{"formula": "BaMnO₈Sb₂", "sg": "C2/m", "xc": "hybrid DFT (HSE06)", "energy of formation [eV per atom]": -1.62}
{"formula": "CeNiAlGa3", "sg": "Cmcm", "xc": "DFT (r2SCAN)", "energy of formation [eV per atom]": -0.54}
{"formula": "BaZn2Si", "sg": "Pmmn", "xc": "PET-OMat-S (machine-learned potential)", "energy of formation [eV per atom]": -0.18}
{"formula": "Bi₃Mg₂NaZn₂", "sg": "R3̄m", "xc": "DFT-PBEsol", "energy of formation [eV per atom]": -0.13}